Computed values

With GGA-PBEsol, we obtain for Zr2CN (space group Fd-3m, #227) (wavelength: 633, thickness: 10) a b* (yellowness/blueness) of -16, a chroma of 19, a solar-weighted absorptance of a planar surface of 43 %, a visible light transmittance of a film 10 nm thick of 67 %, a spectral bandwidth of optical hyperbolicity of 0.00 eV and a difference in reflectivity between polarization directions at a wavelength of 633 nm of 0 points.
Calculations on MgAl2S4 (space group I-4, #82) with DD-r2SCANH yield an energy by which the lowest direct gap exceeds the band gap with the DD-r2SCANH functional of 0.09 eV.
Calculations on DyYO2S (space group P3m1, #156) with r²SCAN yield a mean atomic volume of 16.4 Å3/atom.
With r²SCAN, we obtain for Pb2Dy2O7 (space group Fd-3m, #227) (remark: 4f moments left out) a magnetization M of 0.00 μB per atom.